DFT results

Task: estimate the PET-OMAD-S (machine-learned potential) result for CdCu2Zn4 (space group I4/mmm).
Answer: C44 12.21 GPa, Hill-averaged Poisson ratio 0.396, isotropic aggregate VP 3.912 km s⁻¹, transverse acoustic velocity vT in polycrystalline form 1.625 km s⁻¹ and Debye temperature from elastic wave velocities 225.7 K

Task: estimate the SevenNet-l3i5 (machine-learned potential) result for HgZnSi2Bi4 (space group I-4).
Answer: C44 10.38 GPa, Hill-averaged Poisson ratio 0.390, isotropic aggregate VP 2.626 km s⁻¹, transverse acoustic velocity vT in polycrystalline form 1.116 km s⁻¹ and Debye temperature from elastic wave velocities 115.9 K